Within HSE06, the C-Sr pair (CO–SrHf) in ordered Hf$_{0.5}$Zr$_{0.5}$O$_2$ in Pc, no. 7 (polar orthorhombic phase, Hf and Zr in alternate (001) planes, charge -1, spin 1/2, on the O site with 2 Hf and 1 Zr at a mean 2.11 Å, about C1 symmetry, nucleus: O with 1 C at 1.45 Å, 2 Zr at 2.27 to 2.28 Å and 2 Hf at 2.28 to 2.60 Å, 1.45 Å from the atom with the most spin) is found to have a N$_p$↑ − N$_p$↓ in the atom's PAW sphere of 0.055 electrons.
Within LAK ΔSCF on r2SCAN geometries, an O atom (neighbours Zn at 1.91 Å (which has 4 O), In at 2.08 Å (5 O), Zn at 2.21 Å (4 O), In at 2.25 Å (6 O); 2.56 Å from the defect) at an O vacancy holding one H (charge -1; as H on metal; the missing O was bonded to 3 In and 1 Zn; nearest metals In at 1.6 Å, In at 2.0 Å, Zn at 2.1 Å, In at 2.7 Å and In at 3.4 Å) in non-crystalline In–Ga–Zn oxide with [In]:[Ga]:[Zn] = 5:1:3 (remark: not checked against measurements; a learned potential made the glass; it may ionize in a larger cell; metals trap two of the electrons, and in HSE06 such forms are almost never as stable as charge +1; without the cell's charged background, about 0.2 eV higher per unit of positive charge) is found to have an O 1s chemical shift in binding energy, referenced to the average of all O sites in the defect-free film of -0.28 eV.
Within ωB97X-D3(BJ), gaseous Sc(NHMe)3⁺ (doublet, cation of: tris(methylamido)scandium) is found to have a ZPVE of 4.328 eV.
Te on As's site in CuAu-ordered GaAlAs2 in P-4m2 (an ordered alloy) was studied in DD-RSH-CAM (remark: this method missed its lab check), where its lowest stable net charge equals 0.00 e.
the Sb_3 cluster on the clean wurtzite ZnO(10$\bar{1}$0) surface (putative global minimum, unreacted with the surface) was studied in rev-vdW-DF2 (remark: the same calculation in r2SCAN+rVV10 missed its lab check), where its energy per atom to break the cluster up completely into isolated adatoms on the surface equals 0.83 eV, its energy required to detach a single atom from the cluster onto the bare surface as an isolated adatom equals 0.86 eV and its E$_b$/n relative to isolated gas-phase atoms (positive = bound) equals 2.75 eV.
non-polar orthorhombic (Pbcn) HfO2 with Mg on 3.12% of the cation sites and Mo on 3.12% of the cation sites (stress-free, one quasi-random Hf30MgMoO64 cell) was studied in HSE06 on r2SCAN+rVV10 geometries (remark: not checked against measurements), where its calculated electronic band gap (counting any defect levels) equals 3.51 eV.
Within DD-PBE0 on HSE06 geometries, a Pd dopant on a Si site (PdSi) in 4H-SiC (4H polytype, charge state 0, S = 1, hexagonal Si site, approximately Cs symmetry) (remark: the ground state is unsure) is found to have a spin population summed over all C atoms of 1.18 electrons, a spin population summed over all Pd atoms of 0.58 electrons and a spin population summed over all Si atoms of 0.23 electrons.
an As dangling bond on an As–As pair whose other back-bonds go to two Ga, near the Al$_2$O$_3$/As-terminated GaAs(001) interface (1.2 Å into the GaAs from interface 1, the upper As-terminated (001) face of GaAs against Al2O3, total charge 0, reaction: As-H → bare As + H in a nearby bond) was studied in r2SCAN + transition-state theory with a kT/h prefactor (remark: one path at one site in one model; not checked against measurements), where its common logarithm of the forward rate coefficient in s⁻¹, with zero-point correction, at 125 °C equals 0.7 and its common logarithm of the forward rate coefficient in s⁻¹, with zero-point correction, at 400 °C equals 5.9.
the aqueous oxidation of the Si-Sb bond of SiH2(OH)-SbH2 (a cluster model of antimony-doped silicon) by peracetic acid with HF (3 more H2O in the explicit shell, preassociated etchant at 1 mol/L, alternative to the lowest route, oxidation via several elementary steps) was studied in ωB97M-V/SMD//B3LYP-D4 (remark: this method missed its lab check; rough, as a constrained structure stands in for a saddle), where its free energy of activation ΔG$_{act}$ (25 °C, max. rise from reactants or any prior minimum) equals 84.9 kJ/mol.
The reaction Si-H* + AlMeCl2 → Si-AlCl2* + CH4 (ligand exchange on a hydrogen-ended surface) on Si(100)-2×1 fully terminated by H–Si–Si–H dimers (simulation cell of area 1.18 nm²) was studied in transition-state theory on HSE06-D3(BJ)//r2SCAN+rVV10 with a CCSD(T) cluster correction (remark: not checked against measurements), where its log10 of the gas-surface reaction rate per available site (s⁻¹) at a reactant partial pressure of 1 Torr and 100 °C equals -11.6, its log10 of the gas-surface reaction rate per available site (s⁻¹) at a reactant partial pressure of 1 Torr and 200 °C equals -8.9, its log10 of the gas-surface reaction rate per available site (s⁻¹) at a reactant partial pressure of 1 Torr and 300 °C equals -7.2, its log10 of the gas-surface reaction rate per available site (s⁻¹) at a reactant partial pressure of 1 Torr and 400 °C equals -5.9, its lg(k/s⁻¹) for passage over the barrier from the adsorbed state at 100 °C equals -9.0 and its lg(k/s⁻¹) for passage over the barrier from the adsorbed state at 200 °C equals -4.5.
Ga on Al's site near the interface of amorphous Al2O3 on amorphous InGa3Zn2O8 (0.2 Å into the amorphous InGa3Zn2O8 from interface 1, at a site bonded to 5 O) was studied in HSE06 (remark: one site in one model; shallow levels aren't counted), where its charge state stable throughout the band gap of amorphous InGa$_3$Zn$_2$O$_8$ equals 0.00 e.
A surface O atom (bonded to 2 Ru, and to C of the adsorbate; 0.4 Å above the adsorbate-free surface's top heavy atom) beside intact adsorbed CpH on Ru(0001), with a quarter layer of O in hcp hollows (2×2) (coverage 0.99 per nm²) was studied in r2SCAN ΔSCF on r2SCAN+rVV10 geometries (remark: its lab check passed, but had no case like this; a bond of the surface opens), where its binding energy of the O 1s photoemission line (zero at the Fermi level, calibrated using one measured line) equals 530.63 eV.
the reaction SiHF$_2$-SiH$_3$ + NH$_2$O⁻ (Si-Si cleavage, aqueous, Si cluster model) (3 additional explicit H₂O, etchant at 1 mol L⁻¹, associative reaction path) was studied in ωB97M-V/SMD//B3LYP-D4 (remark: this method missed its lab check; in ωB97M-V/SMD it lies below a neighboring minimum, so is no barrier from that side), where its Gibbs energy of the Si–O bond-forming transition state (TS2) at 25 °C measured from the reactants at infinite separation equals -21.3 kJ/mol and its Gibbs free energy change at 25 °C from the isolated reactants to the third transition state (transfer of hydrogen) equals -17.0 kJ/mol.
An In atom (bonded to 6 O; 3.28 Å from the defect) at interstitial H (charge +1; as a hydroxyl; nearest metals Zn at 2.4 Å, In at 2.6 Å, In at 2.7 Å, Zn at 2.9 Å and Zn at 3.0 Å) in non-crystalline In–Ga–Zn oxide with [In]:[Ga]:[Zn] = 1:1:2 was studied in r2SCAN (remark: not checked against measurements; a learned potential made the glass; without the cell's charged background, about 0.2 eV higher per unit of positive charge; with the core hole its sign may differ), where its initial-state In 1s core-level binding energy shift relative to the In average in the defect-free film equals 0.24 eV and its In 1s binding energy shift without final-state effects, relative to the same atom in the absence of the defect equals 0.08 eV.
aqueous [Ca(NO3)(OH)(H2O)5] (distorted pentagonal bipyramidal, singlet, ligand bound by 1 O; ligand, in any protonation state: nitrate) was studied in B3LYP-D4/C-PCM with no outer waters, where its Ca–O(ligand) distance equals 2.499 Å, its length of the Ca–O(H) bond equals 2.292 Å, its shortest Ca–O(aqua) bond length equals 2.399 Å and its maximum Ca–O distance to coordinated water equals 2.590 Å.
An O atom (bonded to 3 Al of the surface) of reacted RuO4 (split into O3Ru (on Al) and O (on Al)) on bare Al(111) (coverage 0.91 per nm²) was studied in RPBE ΔSCF on r2SCAN+rVV10 geometries (remark: not checked against measurements; other products may be lower), where its ΔBE(O 1s) vs. O bonded to Ru in RuO$_4$(g) (adsorbate-free surface work function Φ added) equals -4.17 eV.
The reaction In-O + HBr → In-Br + H-O of one molecule with one In-O bond in glassy InGaZnO$_4$ (at one 2.07 Å bond picked for a low product, with the attacked In bonded to 6 O, and the leaving O to 1 Ga and 2 In at angles of 98° and 159° to the bond, in the product) was studied in r2SCAN+rVV10 (remark: a learned potential made the glass; other bonds change too; the molecule falls apart with no barrier), where its partial charge of the attacked indium from Bader analysis equals 1.88 e, its partial charge (Bader) on the leaving O equals -1.32 e, its net atomic charge of the molecule's Br from Bader analysis equals -0.58 e and its partial charge (Bader) on the transferred H equals 0.62 e.
Within LAK on r2SCAN geometries, an O atom (bonded to 1 Ga and 2 Zn; to 1 Ga and 3 Zn without the defect; 1.57 Å from the defect) at an O vacancy holding two H (charge +2; as one H on metal and a hydroxyl; the missing O was bonded to 2 Ga and 1 Zn; nearest metals Ga at 1.9 Å, Ga at 1.9 Å, Ga at 2.9 Å, Zn at 3.0 Å and Zn at 3.3 Å) in Ga-Zn-O in the amorphous phase (Ga:Zn at. ratio 1:2) (remark: such values missed their lab check; a learned potential made the glass) is found to have a ¹⁷O quadrupolar coupling constant C_Q of 3.27 MHz.
The Ga-vacancy pair (GaMg–VMg) in MgO (charge +2, spin 3/2, about C2v symmetry, nucleus: O with 6 Mg at 2.09 to 2.14 Å, 5.12 Å from the atom with the most spin, mean of 2 alike) was studied in HSE06, where its ¹⁷O A-tensor eigenvalue of smallest magnitude equals 1.10 MHz, its ¹⁷O HFC principal value A$_{ii}$ (second largest in magnitude) equals 1.14 MHz, its largest-magnitude principal value of the ¹⁷O hyperfine tensor equals -4.46 MHz and its core-polarization contribution to the ¹⁷O isotropic hyperfine coupling constant equals 1.51 MHz.
Within r2SCAN+rVV10//rev-vdW-DF2, *AlH(CH$_3$)$_2$ → *Al(CH$_3$)$_2$ + *H on the Al/Ru-terminated RuAl(110) facet (remark: this method puts whole depositions too far uphill; the slab's lower magnetic state isn't used) is found to have a ΔE of reaction with adsorbates at infinite separation of -0.13 eV.
Within PBEsol on r2SCAN geometries, an extra Pt atom in amorphous MoN (relaxed from the largest voids, mean over sites) (remark: not checked against measurements; a learned potential made the glass; an estimate, as the glass settled further at some sites) is found to have a solution energy with bulk platinum as the reference state of 0.52 eV.
An Ir dopant on a Ga site (IrGa) in GaAs (charge +1, spin 1/2, about C3v symmetry, nucleus: As with 4 Ga at 2.45 to 2.46 Å, 6.22 Å from the atom with the most spin, mean of 3 alike) was studied in PBEsol on HSE06 geometries (remark: sensitive to the k-mesh), where its net unpaired spin inside the atomic Voronoi polyhedron equals 0.018 electrons.
Within r2SCAN+rVV10, a surface Al atom (bonded to 4 O; 2.4 Å below the adsorbate-free surface's top heavy atom) beside reacted ZnEt2 (split into C2H5Zn (on O) and C2H5 (on Al)) on bare amorphous Al2O3 (coverage 0.90 per nm²) (remark: one small patch, and a learned potential made the glass; other products may be lower) is found to have a smallest bonded Al–O distance of 1.75 Å and a maximum Al–O bond length of 1.79 Å.
Within rev-vdW-DF2, CH$_2$ adsorbed on Si-terminated MnP-type RhSi(011) (axes b < a < c) precovered with 12.6 Si per nm² (A = 1.58 nm²) (remark: the search may have missed a lower arrangement of the layer) is found to have a smallest bond length between C of the adsorbate and Si of the surface of 1.91 Å and an internal C-H bond length of the adsorbate of 1.10 Å.
Within PBEsol, the band of the Si-O stretch of OH bonded to Si (mixed with the motion of the slab's own bonds; 2 modes per cell) at the reacting site before the step O-HfBr3* + H → O-HfBr2* + HBr (earlier: HfBr4 binds at O-H and loses Br as HBr) on OH-terminated α-cristobalite SiO$_2$(101) with 4.9 single Si-OH groups per nm² (simulation cell of 1.6 nm²) is found to have a ⟨d⟩ of the stretching bonds of 1.636 Å.
Within r2SCAN, P-4m2 Si$_3$Ge with 7.5×10²⁰ Tl atoms/cm³ occupying 2.08% of the Si positions (long-range-ordered alloy, q = 0 dopant with periodic images, nearest neighbors 2 Si and 2 Ge, r2SCAN lattice of the undoped host, site point group mm2, no SOC) (remark: not checked against measurements; another form is close in energy, and other methods may prefer it) is found to have an E$_C$ at 0.33 of ΓZ minus E$_{CBM}$ (undoped host) of 0.189 eV and a change in the conduction valley energy at 0.33 of the Γ→Z path relative to the band edge due to doping of 0.001 eV.
Within r2SCAN, the Sn-vacancy pair (SnHf–VO) in monoclinic HfO$_2$ in P2$_1$/c, no. 14 (charge state -2, at the O site coordinated by 3 Hf at 2.04–2.14 Å) (remark: such values missed their lab check) is found to have an initial-state O 1s core-level binding-energy shift relative to the perfect crystal (single atom 3.2 Å from the defect center, lower value of the 2 inequivalent sites at that distance) of -0.30 eV, an O 1s BE shift vs. defect-free bulk in the initial-state approximation (single atom 3.2 Å from the defect centre, higher-valued of 2 environments at this distance) of -0.11 eV, an initial-state O 1s BE shift vs. the perfect crystal (avg. of 2 atoms, 3.6 Å from defect center) of -0.99 eV, an initial-state O 1s core-level binding energy shift relative to the pristine crystal for an atom 3.8 Å from the defect center of -0.24 eV and an initial-state O 1s core-level binding energy shift relative to the pristine crystal for an atom 5.0 Å from the defect center of -0.65 eV.
An In atom (in C2H6In; bonded to 2 C, and to 2 N of the surface) of the adsorbed product of the step N-H* + InMe3 → N-InMe2* + CH4 on NH-terminated TiN(111) (1 ML of NH on the sites of the next N layer) (1.08 nm⁻² coverage) was studied in r2SCAN+rVV10 (remark: an idealized termination; the product may have lower forms), where its interatomic distance between bonded In and C atoms equals 2.19 Å, its shortest In(adsorbate)–N(surface) bond length equals 2.15 Å, its longest adsorbate–surface In–N bond equals 2.40 Å and its height h above the top non-H atom of the adsorbate-free slab equals 1.8 Å.
the reaction Si3H8* → SiH3SiHSiH3* + H* on Ni/Si-terminated NiSi(111) precovered with 1.9 dmap per nm² (1.54 nm² cell, dmap: 1-dimethylamino-2-propoxide) was studied in harmonic transition-state theory on r2SCAN+rVV10//rev-vdW-DF2 (remark: the same calculation in rev-vdW-DF2 missed its lab check on clean surfaces' barriers; the layer has a lower arrangement that the search missed; any barrier to entering the layer is left out), where its log10 of the probability of reaction per impinging gas molecule at 300 °C, provided the layer does not block it equals -2.0.
Within DD-r2SCAN, the Ti-vacancy pair (TiIn–VIn) in c-In$_2$O$_3$ (In sites: CN = 6 to O, d$_{avg}$ = 2.18 Å, and CN = 6 to O, d$_{avg}$ = 2.19 Å, M = 1 μB (q = -1), 0 μB (q = -2), metastable at q = -1) (remark: one charge is never the lowest (negative U); the host also self-traps holes; such values missed their lab check) is found to have an emission linewidth at 0 K for hole capture by the -2 charge state of 0.45 eV.
the reaction Al(CH3)2Cl* → Al(CH3)2* + Cl* on Al-terminated Al3Ti(110) precovered with 8.6 Br per nm² (1.4 nm² cell) was studied in rev-vdW-DF2 (remark: this method missed its lab check on clean surfaces' barriers; the layer has a lower arrangement that the search missed; the surface itself rearranges; counts from the reactant's rearranged layer; the top may be too high, as its layer is in a higher form than the reactant's; may include a further rebuilding of the surface; it binds differently on the clean surface; the clean surface's value is doubtful), where its change in apparent activation energy relative to the clean surface, both measured from the gas phase equals 2.19 eV.
The Si-H pair (Si$_\text{In}$–H$_\text{i}$) in InP (charge +1, spin 1/2, about C3v symmetry, nucleus: P with 1 H at 1.58 Å and 3 In at 2.55 Å, with the most spin) was studied in DD-PBE0 on HSE06 geometries (remark: this charge is never the stable one; the isotropic part lacks core polarization), where its isotropic component of the phosphorus-31 hyperfine tensor equals 303 MHz and its dipolar ³¹P hyperfine coupling T (A∥ = A$_{iso}$ + 2T) equals 120 MHz.